| compound | space group | system | theory | volume [Å³ per atom] |
|---|---|---|---|---|
| Ba2TiPbO6 | P4/mmm | at 10 GPa | PBE | 14 |